DFT results

tetragonal Bi4Y2O8Te (space group P4/mmm, no. 123) was studied in r²SCAN+rVV10, where its bulk modulus B equals 65 GPa.